PBE gives InSn (#221) (remark: doubtful) a ΔE relative to Cmme of 22.66 meV/atom.

PBEsol predicts that TiMo (#166) (remark: doubtful: it includes the strain energy of another functional's geometry) has a ΔE relative to Cmme of 204.1 meV/atom.

r2SCAN predicts that Fe2Ni (#227) (remark: doubtful: it includes the strain energy of another functional's geometry) has a ΔE relative to Cmme of 250.0 meV/atom.

PW91 predicts that WMo (#65) (remark: doubtful: it includes the strain energy of another functional's geometry) has a ΔE relative to Cmme of 2.04 meV/atom.